Relaxed structures from a DFT study of P at the coincidence interface of Rh(111) with TiN(001)

They can include metastable forms and reference structures, such as a clean host or a free molecule. Learned potentials proposed many of the starting structures, and made any amorphous part.

A periodic cell (N44PRh95Ti44), relaxed in r2SCAN with the first 38 atoms held:
184
Lattice="-2.6874 9.3093 0 -10.7495 0 0 0.4083 1.3822 21.9983" pbc="T T T"
N -6.881 10.196 18.382
Ti -6.222 1.343 18.542
N -8.317 1.757 18.542
N -1.761 2.547 18.546
Ti -3.831 2.932 18.534
N -5.904 3.469 18.491
Ti -7.936 3.831 18.547
N -10.029 4.297 18.529
N -3.457 5.067 18.523
Ti -5.543 5.539 18.524
N -7.606 6.022 18.494
N -11.761 6.814 18.474
N -5.158 7.612 18.507
Ti -7.256 8.15 18.543
N -9.307 8.539 18.509
Ti -4.852 9.744 18.547
Ti -10.439 2.173 18.62
Ti -1.404 4.754 18.635
Ti -9.648 6.369 18.592
Ti -3.11 7.27 18.577
Ti -11.348 8.917 18.623
N -2.752 9.334 18.558
Rh -2.211 2.111 20.636
Rh -3.568 4.478 20.612
Rh -7.611 6.613 20.608
Rh -4.902 6.829 20.635
Rh -8.946 8.991 20.632
Rh -7.676 2.021 20.659
Rh -6.253 4.283 20.658
Rh -3.489 9.085 20.696
Rh -4.891 2.052 20.825
Rh -9.053 4.38 20.77
Rh -6.227 9.084 20.819
Rh -2.175 6.724 20.885
Rh -10.283 2.064 21.022
Rh -0.878 4.394 21.004
Rh -10.323 6.718 20.964
Rh -11.631 9.037 21.001
Rh -6.679 4.546 0.899
Rh -8.038 6.871 0.943
Rh -8.037 2.231 0.959
Rh -5.339 2.237 0.968
Rh -2.681 2.247 1.025
Rh -9.354 4.568 1.04
Rh -4.009 4.596 0.955
Rh -5.33 6.916 0.969
Rh -9.394 9.197 0.957
Rh -6.679 9.231 0.985
Rh -10.688 6.909 1.116
Rh -2.65 6.885 1.103
Rh -12.028 9.231 1.143
Rh -4.009 9.214 1.055
Rh -10.686 2.239 1.153
Rh -1.294 4.561 1.151
Rh -5.352 3.799 3.135
Rh -6.688 6.114 3.147
Rh -6.678 1.466 3.182
Rh -4.025 1.461 3.172
Rh -1.32 1.464 3.22
Rh -8.001 3.799 3.189
Rh -2.683 3.791 3.203
Rh -9.338 6.127 3.24
Rh -4.023 6.125 3.193
Rh -8.029 8.441 3.186
Rh -5.364 8.444 3.184
Rh -2.644 8.449 3.246
Rh -9.328 1.477 3.277
Rh -10.678 3.803 3.27
Rh -12.037 6.129 3.266
Rh -10.679 8.454 3.276
Rh -2.686 0.698 5.338
Rh -10.696 0.706 5.391
Rh -5.359 0.688 5.427
Rh -9.33 3.038 5.447
Rh -6.687 3.021 5.43
Rh -4.028 3.025 5.357
Rh -1.304 3.026 5.365
Rh -2.657 5.343 5.352
Rh -10.687 5.369 5.448
Rh -8.019 5.357 5.448
Rh -5.366 5.357 5.366
Rh -12.03 7.698 5.444
Rh -6.708 7.685 5.399
Rh -3.999 7.674 5.36
Rh -7.994 0.706 5.47
Rh -9.358 7.682 5.507
Rh -2.656 2.248 7.482
Rh -10.703 2.295 7.525
Rh -4.003 4.579 7.488
Rh -1.317 4.578 7.513
Rh -5.355 6.924 7.529
Rh -2.651 6.897 7.544
Rh -3.998 9.254 7.488
Rh -5.342 2.23 7.593
Rh -6.683 4.572 7.62
Rh -6.68 9.227 7.596
Rh -7.976 2.254 7.718
Rh -9.338 4.602 7.699
Rh -10.699 6.918 7.704
Rh -8.028 6.905 7.721
Rh -12.051 9.255 7.673
Rh -9.355 9.219 7.801
P -2.76 8.402 9.36
Rh -3.909 1.477 9.716
Rh -1.246 1.513 9.695
Rh -10.788 3.832 9.739
Rh -2.647 3.785 9.698
Rh -12.136 6.073 9.746
Rh -4.007 6.052 9.695
Rh -9.441 1.607 9.791
Rh -5.275 3.779 9.752
Rh -6.599 6.1 9.797
Rh -5.122 8.466 9.789
Rh -6.652 1.399 10.082
Rh -8.029 3.842 10.085
Rh -9.445 6.253 10.102
Rh -7.8 8.417 10.057
Rh -11.168 8.506 10.138
Ti -2.772 9.401 11.873
Ti -1.735 2.602 12.009
Ti -3.442 5.051 11.963
Ti -4.147 0.84 12.071
Ti -8.373 1.745 12.133
Ti -5.878 3.419 12.112
Ti -10.077 4.269 12.083
Ti -7.611 5.947 12.134
Ti -5.115 7.539 12.126
Ti -9.351 8.502 12.139
N -6.281 1.314 12.187
N -7.984 3.843 12.208
N -9.688 6.364 12.202
Ti -11.821 6.8 12.178
N -7.268 8.076 12.162
N -11.423 8.913 12.204
N -10.431 2.145 12.296
N -3.813 2.98 12.31
N -1.39 4.687 12.336
N -5.518 5.505 12.299
N -3.084 7.23 12.292
N -4.781 9.766 12.299
N -9.331 8.5 14.249
N -6.873 10.183 14.244
Ti -6.279 1.311 14.288
N -8.351 1.728 14.274
Ti -10.426 2.139 14.317
N -1.742 2.567 14.31
Ti -3.802 2.981 14.29
N -5.901 3.413 14.271
Ti -7.991 3.845 14.317
N -10.058 4.266 14.286
Ti -1.384 4.687 14.315
N -3.451 5.103 14.317
Ti -5.522 5.517 14.312
N -7.614 5.96 14.267
Ti -9.692 6.375 14.305
N -11.767 6.8 14.287
Ti -3.094 7.229 14.315
N -5.167 7.642 14.27
Ti -7.245 8.084 14.284
Ti -11.432 8.925 14.309
N -2.725 9.341 14.3
Ti -4.766 9.758 14.277
N -6.27 1.318 16.412
Ti -8.349 1.73 16.41
Ti -1.738 2.57 16.444
N -3.819 2.996 16.437
Ti -5.901 3.442 16.387
N -7.978 3.855 16.434
Ti -10.053 4.271 16.44
Ti -3.444 5.094 16.446
N -5.529 5.537 16.439
Ti -7.618 5.996 16.39
N -9.685 6.395 16.435
Ti -11.764 6.813 16.427
Ti -5.159 7.631 16.395
N -7.245 8.085 16.412
Ti -9.322 8.52 16.378
N -11.401 8.934 16.446
N -4.794 9.761 16.441
Ti -6.872 10.181 16.363
N -10.419 2.152 16.479
N -1.375 4.682 16.48
N -3.088 7.227 16.463
Ti -2.724 9.351 16.452

A periodic cell (N44PRh95Ti44), relaxed in r2SCAN with the first 38 atoms held:
184
Lattice="-2.6874 9.3093 0 -10.7495 0 0 0.4083 1.3822 21.9983" pbc="T T T"
N -6.881 10.196 18.382
Ti -6.222 1.343 18.542
N -8.317 1.757 18.542
N -1.761 2.547 18.546
Ti -3.831 2.932 18.534
N -5.904 3.469 18.491
Ti -7.936 3.831 18.547
N -10.029 4.297 18.529
N -3.457 5.067 18.523
Ti -5.543 5.539 18.524
N -7.606 6.022 18.494
N -11.761 6.814 18.474
N -5.158 7.612 18.507
Ti -7.256 8.15 18.543
N -9.307 8.539 18.509
Ti -4.852 9.744 18.547
Ti -10.439 2.173 18.62
Ti -1.404 4.754 18.635
Ti -9.648 6.369 18.592
Ti -3.11 7.27 18.577
Ti -11.348 8.917 18.623
N -2.752 9.334 18.558
Rh -2.211 2.111 20.636
Rh -3.568 4.478 20.612
Rh -7.611 6.613 20.608
Rh -4.902 6.829 20.635
Rh -8.946 8.991 20.632
Rh -7.676 2.021 20.659
Rh -6.253 4.283 20.658
Rh -3.489 9.085 20.696
Rh -4.891 2.052 20.825
Rh -9.053 4.38 20.77
Rh -6.227 9.084 20.819
Rh -2.175 6.724 20.885
Rh -10.283 2.064 21.022
Rh -0.878 4.394 21.004
Rh -10.323 6.718 20.964
Rh -11.631 9.037 21.001
Rh -8.053 2.222 0.945
Rh -6.691 4.538 0.898
Rh -8.048 6.859 0.933
Rh -9.406 9.189 0.949
Rh -5.347 2.236 0.95
Rh -2.689 2.236 1.026
Rh -9.37 4.561 1.05
Rh -4.018 4.588 0.955
Rh -5.341 6.906 0.973
Rh -6.688 9.221 0.98
Rh -1.307 4.55 1.15
Rh -10.702 6.897 1.113
Rh -2.66 6.874 1.101
Rh -12.043 9.222 1.139
Rh -4.017 9.203 1.054
Rh -10.698 2.227 1.16
Rh -5.367 3.779 3.128
Rh -6.704 6.095 3.144
Rh -6.7 1.457 3.154
Rh -4.032 1.454 3.155
Rh -1.34 1.451 3.232
Rh -8.023 3.778 3.186
Rh -2.693 3.782 3.215
Rh -9.355 6.103 3.229
Rh -4.037 6.105 3.195
Rh -8.047 8.428 3.16
Rh -5.378 8.432 3.182
Rh -2.664 8.431 3.245
Rh -9.357 1.463 3.27
Rh -10.704 3.788 3.278
Rh -12.053 6.111 3.267
Rh -10.699 8.442 3.255
Rh -10.724 0.686 5.402
Rh -8.023 0.679 5.446
Rh -5.39 0.678 5.35
Rh -2.698 0.668 5.369
Rh -6.722 2.988 5.413
Rh -4.043 2.998 5.357
Rh -1.325 3.004 5.384
Rh -8.05 5.327 5.448
Rh -5.39 5.326 5.36
Rh -2.662 5.329 5.37
Rh -12.046 7.682 5.439
Rh -9.376 7.673 5.428
Rh -6.733 7.667 5.365
Rh -4.019 7.651 5.364
Rh -9.372 3.014 5.461
Rh -10.704 5.357 5.468
Rh -2.69 2.22 7.496
Rh -4.032 4.553 7.49
Rh -1.329 4.559 7.54
Rh -5.386 6.899 7.496
Rh -2.668 6.86 7.521
Rh -6.817 9.221 7.542
Rh -4.021 9.192 7.512
Rh -10.749 2.236 7.557
Rh -5.407 2.202 7.566
Rh -6.711 4.521 7.608
Rh -12.095 9.237 7.598
Rh -8.022 2.2 7.701
Rh -9.368 4.578 7.716
Rh -8.043 6.884 7.652
Rh -10.675 7.008 7.711
P -9.243 8.941 8.288
Rh -1.334 1.432 9.728
Rh -3.978 1.461 9.71
Rh -10.814 3.747 9.746
Rh -5.308 3.772 9.734
Rh -2.678 3.762 9.704
Rh -4.038 6.092 9.678
Rh -5.363 8.415 9.683
Rh -9.469 1.442 9.782
Rh -6.644 6.061 9.778
Rh -1.415 6.068 9.763
Rh -2.732 8.402 9.76
Rh -6.655 1.404 10.021
Rh -8.058 3.751 10.091
Rh -9.461 6.083 10.116
Rh -7.943 8.348 10.075
Rh -10.849 8.444 10.06
Ti -1.732 2.628 12.005
Ti -3.431 5.083 11.951
Ti -5.106 7.574 12.003
Ti -4.124 0.834 12.081
Ti -8.364 1.749 12.115
Ti -5.864 3.417 12.103
Ti -10.068 4.258 12.108
Ti -7.592 5.971 12.115
Ti -11.797 6.825 12.104
Ti -2.739 9.439 12.069
N -6.273 1.324 12.177
N -7.965 3.849 12.209
N -9.673 6.368 12.215
N -7.221 8.069 12.229
Ti -9.33 8.525 12.219
N -11.376 8.914 12.188
N -10.42 2.179 12.316
N -3.8 2.996 12.309
N -1.377 4.699 12.337
N -5.5 5.52 12.306
N -3.079 7.219 12.313
N -4.779 9.772 12.289
N -6.865 10.195 14.25
Ti -6.263 1.327 14.3
N -8.339 1.735 14.276
Ti -10.422 2.168 14.333
N -1.736 2.58 14.314
Ti -3.794 3.001 14.288
N -5.889 3.425 14.27
Ti -7.973 3.851 14.313
N -10.05 4.276 14.291
Ti -1.38 4.712 14.312
N -3.442 5.113 14.321
Ti -5.511 5.536 14.298
N -7.602 5.964 14.273
Ti -9.684 6.37 14.308
N -11.758 6.814 14.283
Ti -3.086 7.239 14.297
N -5.152 7.653 14.282
Ti -7.223 8.075 14.293
N -9.316 8.506 14.275
Ti -11.409 8.925 14.322
N -2.714 9.352 14.289
Ti -4.774 9.766 14.292
N -6.266 1.325 16.419
Ti -8.343 1.736 16.413
Ti -1.738 2.579 16.446
N -3.815 3.002 16.437
Ti -5.896 3.446 16.388
N -7.972 3.859 16.434
Ti -10.047 4.274 16.441
N -5.524 5.543 16.439
Ti -7.61 5.997 16.4
N -9.68 6.398 16.438
Ti -11.757 6.815 16.437
Ti -5.155 7.635 16.413
N -7.235 8.086 16.423
Ti -9.319 8.526 16.378
Ti -2.718 9.353 16.436
N -4.791 9.765 16.442
Ti -6.864 10.186 16.363
N -10.414 2.158 16.483
N -1.372 4.689 16.481
Ti -3.44 5.105 16.451
N -3.084 7.228 16.461
N -11.395 8.937 16.455

A periodic cell (N44PRh95Ti44), relaxed in r2SCAN with the first 38 atoms held:
184
Lattice="-2.6874 9.3093 0 -10.7495 0 0 0.4083 1.3822 21.9983" pbc="T T T"
N -6.881 10.196 18.382
Ti -6.222 1.343 18.542
N -8.317 1.757 18.542
N -1.761 2.547 18.546
Ti -3.831 2.932 18.534
N -5.904 3.469 18.491
Ti -7.936 3.831 18.547
N -10.029 4.297 18.529
N -3.457 5.067 18.523
Ti -5.543 5.539 18.524
N -7.606 6.022 18.494
N -11.761 6.814 18.474
N -5.158 7.612 18.507
Ti -7.256 8.15 18.543
N -9.307 8.539 18.509
Ti -4.852 9.744 18.547
Ti -10.439 2.173 18.62
Ti -1.404 4.754 18.635
Ti -9.648 6.369 18.592
Ti -3.11 7.27 18.577
Ti -11.348 8.917 18.623
N -2.752 9.334 18.558
Rh -2.211 2.111 20.636
Rh -3.568 4.478 20.612
Rh -7.611 6.613 20.608
Rh -4.902 6.829 20.635
Rh -8.946 8.991 20.632
Rh -7.676 2.021 20.659
Rh -6.253 4.283 20.658
Rh -3.489 9.085 20.696
Rh -4.891 2.052 20.825
Rh -9.053 4.38 20.77
Rh -6.227 9.084 20.819
Rh -2.175 6.724 20.885
Rh -10.283 2.064 21.022
Rh -0.878 4.394 21.004
Rh -10.323 6.718 20.964
Rh -11.631 9.037 21.001
Rh -6.691 4.539 0.905
Rh -8.043 6.865 0.944
Rh -8.045 2.221 0.96
Rh -5.344 2.232 0.957
Rh -2.684 2.235 1.02
Rh -9.363 4.559 1.045
Rh -4.019 4.586 0.954
Rh -5.339 6.907 0.972
Rh -9.399 9.192 0.959
Rh -6.687 9.222 0.987
Rh -1.294 4.552 1.15
Rh -10.692 6.902 1.119
Rh -2.653 6.876 1.099
Rh -12.032 9.228 1.145
Rh -4.014 9.206 1.052
Rh -10.691 2.23 1.159
Rh -5.368 3.782 3.13
Rh -1.331 1.449 3.222
Rh -6.693 1.459 3.185
Rh -4.028 1.457 3.171
Rh -8.013 3.784 3.192
Rh -2.707 3.791 3.188
Rh -9.345 6.111 3.245
Rh -6.697 6.1 3.153
Rh -4.032 6.106 3.187
Rh -8.038 8.432 3.184
Rh -5.368 8.434 3.182
Rh -2.655 8.423 3.23
Rh -9.346 1.469 3.293
Rh -10.686 3.785 3.278
Rh -12.041 6.109 3.268
Rh -10.69 8.447 3.278
Rh -10.709 0.686 5.417
Rh -5.374 0.681 5.418
Rh -2.693 0.659 5.354
Rh -6.715 3.006 5.431
Rh -4.041 3.014 5.354
Rh -1.33 3.014 5.351
Rh -8.028 5.33 5.447
Rh -5.372 5.331 5.364
Rh -2.653 5.333 5.363
Rh -4 7.645 5.356
Rh -12.041 7.681 5.438
Rh -6.712 7.663 5.386
Rh -8.008 0.687 5.493
Rh -10.684 5.363 5.455
Rh -9.363 7.666 5.501
Rh -9.392 3 5.571
P -10.943 2.219 7.322
Rh -2.678 2.229 7.475
Rh -1.265 4.518 7.532
Rh -3.986 4.576 7.494
Rh -5.35 6.897 7.514
Rh -2.645 6.881 7.522
Rh -4 9.186 7.5
Rh -5.362 2.229 7.596
Rh -6.677 4.561 7.614
Rh -6.711 9.21 7.564
Rh -12.063 9.261 7.629
Rh -9.333 4.61 7.724
Rh -10.709 6.924 7.702
Rh -8.025 6.885 7.704
Rh -7.977 2.248 7.757
Rh -9.355 9.21 7.793
Rh -1.211 1.509 9.562
Rh -3.902 1.475 9.718
Rh -10.731 3.758 9.736
Rh -5.248 3.793 9.739
Rh -2.616 3.783 9.708
Rh -3.988 6.115 9.692
Rh -5.297 8.454 9.704
Rh -9.41 1.499 9.787
Rh -12.11 6.085 9.751
Rh -6.605 6.099 9.796
Rh -2.665 8.431 9.755
Rh -7.903 8.411 10.03
Rh -10.787 8.487 10.035
Rh -6.593 1.443 10.087
Rh -8.01 3.793 10.092
Rh -9.402 6.157 10.096
Ti -1.75 2.595 11.938
Ti -3.437 5.067 11.962
Ti -5.121 7.561 12.029
Ti -4.135 0.839 12.092
Ti -8.37 1.73 12.098
Ti -5.874 3.42 12.108
Ti -10.097 4.266 12.077
Ti -7.604 5.957 12.13
Ti -11.807 6.851 12.088
Ti -2.767 9.431 12.081
N -6.274 1.323 12.195
N -7.979 3.847 12.208
N -9.684 6.366 12.202
N -7.254 8.078 12.169
Ti -9.327 8.515 12.174
N -11.384 8.915 12.18
N -10.438 2.167 12.302
N -3.811 2.99 12.311
N -1.382 4.687 12.329
N -5.516 5.513 12.29
N -3.088 7.218 12.3
N -4.788 9.78 12.288
N -6.872 10.19 14.247
Ti -6.275 1.328 14.294
N -8.347 1.733 14.273
Ti -10.43 2.17 14.322
N -1.743 2.576 14.319
Ti -3.792 2.992 14.287
N -5.897 3.423 14.269
Ti -7.988 3.846 14.307
N -10.059 4.274 14.287
Ti -1.387 4.705 14.299
N -3.45 5.11 14.311
Ti -5.519 5.532 14.3
N -7.611 5.963 14.265
Ti -9.696 6.367 14.301
N -11.764 6.812 14.275
Ti -3.092 7.235 14.295
N -5.163 7.651 14.266
Ti -7.236 8.079 14.29
N -9.323 8.503 14.264
Ti -11.408 8.921 14.313
N -2.72 9.347 14.285
Ti -4.783 9.762 14.293
N -6.269 1.323 16.415
Ti -8.349 1.732 16.411
Ti -1.737 2.577 16.448
N -3.818 3.001 16.436
Ti -5.901 3.447 16.387
N -7.977 3.857 16.431
Ti -10.053 4.272 16.439
Ti -3.442 5.101 16.445
N -5.527 5.541 16.435
Ti -7.614 5.999 16.39
N -9.685 6.398 16.434
Ti -11.761 6.816 16.433
Ti -5.158 7.631 16.403
N -7.241 8.086 16.415
Ti -9.323 8.522 16.377
Ti -2.722 9.353 16.428
N -4.794 9.764 16.441
Ti -6.87 10.184 16.36
N -10.418 2.156 16.48
N -1.375 4.687 16.478
N -3.086 7.226 16.458
N -11.397 8.935 16.451

A periodic cell (N44PRh96Ti44), relaxed in r2SCAN with the first 38 atoms held:
185
Lattice="-2.6874 9.3093 0 -10.7495 0 0 0.4083 1.3822 21.9983" pbc="T T T"
N -6.881 10.196 18.382
Ti -6.222 1.343 18.542
N -8.317 1.757 18.542
N -1.761 2.547 18.546
Ti -3.831 2.932 18.534
N -5.904 3.469 18.491
Ti -7.936 3.831 18.547
N -10.029 4.297 18.529
N -3.457 5.067 18.523
Ti -5.543 5.539 18.524
N -7.606 6.022 18.494
N -11.761 6.814 18.474
N -5.158 7.612 18.507
Ti -7.256 8.15 18.543
N -9.307 8.539 18.509
Ti -4.852 9.744 18.547
Ti -10.439 2.173 18.62
Ti -1.404 4.754 18.635
Ti -9.648 6.369 18.592
Ti -3.11 7.27 18.577
Ti -11.348 8.917 18.623
N -2.752 9.334 18.558
Rh -2.211 2.111 20.636
Rh -3.568 4.478 20.612
Rh -7.611 6.613 20.608
Rh -4.902 6.829 20.635
Rh -8.946 8.991 20.632
Rh -7.676 2.021 20.659
Rh -6.253 4.283 20.658
Rh -3.489 9.085 20.696
Rh -4.891 2.052 20.825
Rh -9.053 4.38 20.77
Rh -6.227 9.084 20.819
Rh -2.175 6.724 20.885
Rh -10.283 2.064 21.022
Rh -0.878 4.394 21.004
Rh -10.323 6.718 20.964
Rh -11.631 9.037 21.001
Rh -8.046 2.231 0.942
Rh -5.338 2.244 0.942
Rh -6.683 4.547 0.889
Rh -4.014 4.596 0.948
Rh -8.041 6.869 0.931
Rh -9.399 9.197 0.939
Rh -2.682 2.248 1.009
Rh -9.358 4.565 1.025
Rh -5.335 6.915 0.965
Rh -6.682 9.232 0.972
Rh -4.017 9.215 1.036
Rh -10.699 2.239 1.133
Rh -1.299 4.56 1.137
Rh -10.693 6.908 1.099
Rh -2.657 6.884 1.089
Rh -12.036 9.234 1.122
Rh -6.685 1.476 3.137
Rh -4.02 1.471 3.141
Rh -5.356 3.794 3.116
Rh -6.69 6.109 3.128
Rh -8.031 8.443 3.147
Rh -9.345 1.483 3.24
Rh -1.329 1.467 3.206
Rh -10.689 3.796 3.248
Rh -8.009 3.792 3.163
Rh -2.686 3.796 3.195
Rh -12.049 6.121 3.242
Rh -9.345 6.115 3.204
Rh -4.029 6.119 3.178
Rh -5.365 8.448 3.163
Rh -2.66 8.449 3.215
Rh -10.696 8.457 3.228
Rh -5.34 0.703 5.332
Rh -2.671 0.694 5.34
Rh -4.021 3.028 5.336
Rh -5.37 5.347 5.34
Rh -2.656 5.35 5.347
Rh -4.006 7.674 5.332
Rh -10.712 0.71 5.372
Rh -8.045 0.707 5.391
Rh -9.352 3.034 5.431
Rh -6.698 3.013 5.393
Rh -1.312 3.022 5.354
Rh -10.689 5.349 5.411
Rh -8.034 5.334 5.396
Rh -12.054 7.71 5.394
Rh -9.364 7.68 5.379
Rh -6.708 7.692 5.35
Rh -10.729 2.268 7.533
Rh -2.659 2.253 7.483
Rh -4.002 4.59 7.478
Rh -1.321 4.562 7.518
Rh -5.34 6.918 7.481
Rh -2.676 6.903 7.5
Rh -3.999 9.229 7.475
Rh -9.37 9.433 7.509
Rh -5.32 2.283 7.556
Rh -6.683 4.557 7.58
Rh -10.814 6.874 7.554
Rh -7.949 6.856 7.561
Rh -6.698 9.244 7.562
Rh -12.072 9.266 7.627
Rh -8.031 2.304 7.727
Rh -9.355 4.586 7.711
P -9.394 7.847 8.957
Rh -3.945 1.492 9.696
Rh -1.319 1.466 9.711
Rh -10.814 3.777 9.749
Rh -5.288 3.781 9.73
Rh -2.66 3.786 9.703
Rh -4.022 6.1 9.685
Rh -5.267 8.429 9.65
Rh -2.762 8.436 9.708
Rh -9.475 1.511 9.787
Rh -6.596 6.052 9.78
Rh -1.433 6.082 9.754
Rh -6.621 1.403 10.102
Rh -8.033 3.757 10.11
Rh -9.445 6.024 10.214
Rh -7.714 8.42 10.23
Rh -11.03 8.543 10.227
Ti -1.746 2.611 11.971
Ti -3.439 5.064 11.961
Ti -8.36 1.74 12.131
Ti -5.875 3.403 12.105
Ti -7.586 5.931 12.146
Ti -11.815 6.794 12.136
Ti -5.104 7.555 12.053
Ti -2.756 9.438 12.128
Ti -4.132 0.868 12.167
N -6.276 1.312 12.216
N -7.971 3.831 12.23
Ti -10.094 4.209 12.199
N -7.225 8.06 12.248
N -10.434 2.164 12.331
N -3.808 2.978 12.325
N -5.507 5.507 12.317
N -9.682 6.357 12.28
N -3.086 7.205 12.329
Ti -9.334 8.488 12.299
N -11.399 8.913 12.27
N -4.791 9.77 12.306
N -1.387 4.681 12.356
Ti -6.272 1.328 14.315
N -8.345 1.728 14.296
N -1.742 2.57 14.336
Ti -3.796 3.001 14.31
N -5.893 3.416 14.282
Ti -7.969 3.839 14.337
N -10.058 4.261 14.315
Ti -1.395 4.697 14.336
N -3.449 5.104 14.33
Ti -5.51 5.523 14.316
N -7.603 5.951 14.291
Ti -9.694 6.353 14.334
N -11.767 6.8 14.307
Ti -3.096 7.224 14.319
N -5.156 7.643 14.286
Ti -7.221 8.059 14.312
N -9.321 8.496 14.309
Ti -11.419 8.918 14.34
N -2.724 9.344 14.306
Ti -4.779 9.761 14.314
N -6.871 10.189 14.272
Ti -10.431 2.155 14.361
N -6.269 1.322 16.428
Ti -8.346 1.733 16.431
N -3.817 2.998 16.447
Ti -5.9 3.443 16.4
N -7.974 3.853 16.446
Ti -10.05 4.268 16.446
N -5.526 5.537 16.447
Ti -7.608 5.989 16.413
Ti -5.157 7.628 16.417
N -7.238 8.082 16.429
Ti -9.322 8.52 16.39
Ti -2.723 9.349 16.443
Ti -6.864 10.185 16.369
N -10.417 2.153 16.496
Ti -1.74 2.576 16.459
N -1.376 4.683 16.493
Ti -3.444 5.099 16.46
N -9.683 6.393 16.453
Ti -11.766 6.81 16.451
N -3.086 7.223 16.471
N -11.399 8.932 16.468
N -4.794 9.761 16.452

A slab (N44PRh96Ti44), relaxed in r2SCAN with the first 38 atoms held:
185
Lattice="-2.6874 9.3093 0 -10.7495 0 0 0 0 32.61" pbc="T T F"
N -4.193 0.887 12.735
N -5.904 3.469 12.844
N -7.606 6.022 12.847
N -11.761 6.814 12.827
N -0.064 0.025 12.911
Ti -2.164 0.435 12.9
Ti -6.222 1.343 12.895
N -8.317 1.757 12.895
N -1.761 2.547 12.899
Ti -3.831 2.932 12.887
Ti -7.936 3.831 12.899
N -10.029 4.297 12.882
N -3.457 5.067 12.876
Ti -5.543 5.539 12.877
Ti -9.648 6.369 12.945
Ti -3.11 7.27 12.93
N -5.158 7.612 12.86
Ti -7.256 8.15 12.896
N -9.307 8.539 12.862
Ti -10.439 2.173 12.973
Ti -1.404 4.754 12.988
Ti -11.348 8.917 12.976
Rh -7.676 2.021 15.012
Rh -2.211 2.111 14.989
Rh -6.253 4.283 15.011
Rh -3.568 4.478 14.965
Rh -7.611 6.613 14.961
Rh -4.902 6.829 14.988
Rh -8.946 8.991 14.985
Rh -3.489 9.085 15.049
Rh -9.053 4.38 15.123
Rh -4.891 2.052 15.178
Rh -2.175 6.724 15.238
Rh -6.227 9.084 15.172
Rh -10.323 6.718 15.317
Rh -10.283 2.064 15.375
Rh -11.627 4.394 15.357
Rh -11.631 9.037 15.354
N -2.106 0.466 6.51
N -6.268 1.318 6.505
N -10.417 2.161 6.523
N -3.818 3.008 6.507
N -7.977 3.856 6.516
N -1.376 4.698 6.519
N -5.529 5.545 6.509
N -9.686 6.393 6.515
N -3.086 7.236 6.518
N -7.241 8.084 6.502
N -11.396 8.932 6.517
Ti -0.032 0.046 6.689
Ti -4.186 0.891 6.657
Ti -8.344 1.738 6.686
Ti -1.737 2.585 6.685
Ti -5.9 3.433 6.671
Ti -10.052 4.276 6.686
Ti -3.448 5.12 6.682
Ti -7.612 5.971 6.677
Ti -11.761 6.815 6.679
Ti -5.159 7.658 6.674
Ti -9.324 8.509 6.676
N -4.187 0.892 8.623
N -5.896 3.43 8.644
N -5.164 7.662 8.65
N -0.032 0.045 8.668
Ti -2.11 0.463 8.67
Ti -6.264 1.319 8.665
N -8.343 1.737 8.664
Ti -10.416 2.161 8.694
N -1.741 2.583 8.665
Ti -3.819 3.006 8.666
Ti -7.976 3.856 8.678
N -10.052 4.276 8.664
Ti -1.374 4.699 8.682
N -3.451 5.123 8.662
Ti -5.529 5.547 8.669
N -7.609 5.969 8.653
Ti -9.687 6.393 8.678
N -11.76 6.815 8.655
Ti -3.084 7.235 8.68
Ti -7.24 8.087 8.661
N -9.321 8.508 8.651
Ti -11.398 8.932 8.684
Ti -4.185 0.886 10.699
Ti -5.901 3.45 10.719
Ti -7.619 5.996 10.734
Ti -5.155 7.638 10.73
Ti -9.326 8.521 10.732
Ti -0.032 0.042 10.761
N -2.105 0.458 10.8
N -6.27 1.323 10.792
Ti -8.345 1.738 10.751
N -10.417 2.158 10.836
Ti -1.737 2.578 10.754
N -3.817 3.003 10.791
N -7.976 3.859 10.808
Ti -10.054 4.281 10.769
N -1.373 4.693 10.83
Ti -3.437 5.101 10.754
N -5.529 5.545 10.795
N -9.684 6.399 10.814
Ti -11.759 6.814 10.769
N -3.085 7.234 10.817
N -7.243 8.088 10.789
N -11.397 8.936 10.826
Rh -6.308 1.257 17.31
Rh -3.592 1.292 17.344
Rh -7.641 3.594 17.307
Rh -4.934 3.611 17.322
Rh -6.278 5.914 17.262
Rh -3.608 5.964 17.316
Rh -7.637 8.241 17.302
Rh -4.931 8.283 17.337
Rh -0.927 1.277 17.405
Rh -2.279 3.617 17.376
Rh -8.958 5.931 17.386
Rh -8.949 1.284 17.494
Rh -10.298 3.606 17.501
Rh -11.651 5.93 17.502
Rh -13.005 8.255 17.455
Rh -10.296 8.272 17.467
Rh -4.933 0.498 19.529
Rh -6.277 2.835 19.523
Rh -3.606 2.833 19.538
Rh -7.607 5.154 19.527
Rh -4.941 5.159 19.502
Rh -6.279 7.475 19.507
Rh -10.324 0.504 19.603
Rh -7.603 0.505 19.606
Rh -2.267 0.506 19.553
Rh -8.947 2.835 19.611
Rh -0.925 2.832 19.593
Rh -10.295 5.155 19.618
Rh -2.277 5.158 19.584
Rh -11.654 7.484 19.621
Rh -8.941 7.477 19.57
Rh -3.621 7.486 19.561
Rh -4.94 6.706 21.75
Rh -4.938 2.041 21.753
Rh -2.262 2.049 21.764
Rh -10.309 2.061 21.788
Rh -7.615 2.052 21.778
Rh -11.657 4.385 21.784
Rh -8.953 4.386 21.784
Rh -6.275 4.372 21.76
Rh -3.606 4.379 21.76
Rh -10.308 6.714 21.786
Rh -7.617 6.705 21.763
Rh -2.25 6.708 21.774
Rh -11.653 9.042 21.799
Rh -8.963 9.035 21.774
Rh -6.284 9.027 21.758
Rh -3.594 9.036 21.767
Rh -3.597 1.267 23.943
Rh -0.912 1.278 23.941
Rh -2.261 3.606 23.94
Rh -6.277 5.926 23.938
Rh -3.611 5.934 23.944
Rh -4.94 8.243 23.945
Rh -8.964 1.288 23.96
Rh -6.272 1.277 23.959
Rh -10.305 3.615 23.953
Rh -7.607 3.613 23.962
Rh -4.946 3.605 23.95
Rh -11.657 5.933 23.959
Rh -8.948 5.939 23.962
Rh -7.618 8.24 23.954
Rh -13.007 8.258 23.951
Rh -10.304 8.26 23.961
Rh -10.312 0.508 26.099
Rh -7.632 0.503 26.109
Rh -4.936 0.501 26.113
Rh -2.238 0.507 26.101
Rh -8.976 2.824 26.114
Rh -6.28 2.794 26.109
Rh -3.583 2.813 26.101
Rh -0.904 2.829 26.093
Rh -10.321 5.163 26.112
Rh -2.239 5.151 26.104
Rh -11.658 7.487 26.105
Rh -8.992 7.501 26.109
Rh -3.567 7.491 26.097
Rh -7.687 5.118 26.194
Rh -4.866 5.109 26.184
Rh -6.275 7.555 26.186
P -6.267 5.928 27.709
